Zr2PS2 in R-3m was studied in r2SCAN+rVV10, where its states at the Fermi level per eV per atom of its element (Zr 4d) equals 0.60, its states at the Fermi level per eV per atom of its element (P 3p) equals 0.083 and its states at the Fermi level per eV per atom of its element (S 3p) equals 0.16.
Sr4Pt2Ga3 in C2/m was studied in DFT-r2SCAN, where its states at the Fermi level per eV per atom of its element (Sr 4d) equals 0.36, its states at the Fermi level per eV per atom of its element (Pt 5d) equals 0.16, its states at the Fermi level per eV per atom of its element (Ga 4s) equals 0.030 and its states at the Fermi level per eV per atom of its element (Ga 4p) equals 0.41.
BaZnAlSi2 in I-4m2 was studied in DFT-r2SCAN, where its states at the Fermi level per eV per atom of its element (Ba 5d) equals 0.58, its states at the Fermi level per eV per atom of its element (Zn 3d) equals 0.013, its states at the Fermi level per eV per atom of its element (Al 3p) equals 0.27 and its states at the Fermi level per eV per atom of its element (Si 3p) equals 0.23.
Within DFT-r2SCAN, Sc3Pt2Ga4 in C2/m is found to have a states at the Fermi level per eV per atom of its element (Sc 3d) of 0.44, a states at the Fermi level per eV per atom of its element (Pt 5d) of 0.13, a states at the Fermi level per eV per atom of its element (Ga 4s) of 0.020 and a states at the Fermi level per eV per atom of its element (Ga 4p) of 0.19.
Within DFT-r2SCAN, CrRh5Ga4 in Pmmm is found to have a states at the Fermi level per eV per atom of its element (Cr 3d) of 1.14, a states at the Fermi level per eV per atom of its element (Rh 4d) of 0.49, a states at the Fermi level per eV per atom of its element (Ga 4s) of 0.028 and a states at the Fermi level per eV per atom of its element (Ga 4p) of 0.089.
Within DFT-r2SCAN, Zn2Sb in C2/m is found to have a states at the Fermi level per eV per atom of its element (Zn 3d) of 0.009, a states at the Fermi level per eV per atom of its element (Sb 5s) of 0.023 and a states at the Fermi level per eV per atom of its element (Sb 5p) of 0.56.
Within DFT-r2SCAN, Sc2CuGe in P21/m is found to have a states at the Fermi level per eV per atom of its element (Sc 3d) of 0.93, a states at the Fermi level per eV per atom of its element (Cu 3d) of 0.098, a states at the Fermi level per eV per atom of its element (Ge 4s) of 0.010 and a states at the Fermi level per eV per atom of its element (Ge 4p) of 0.099.
Ta3PdN in Cmcm was studied in DFT-r2SCAN, where its states at the Fermi level per eV per atom of its element (Ta 5d) equals 0.64, its states at the Fermi level per eV per atom of its element (Pd 4d) equals 0.29 and its states at the Fermi level per eV per atom of its element (N 2p) equals 0.045.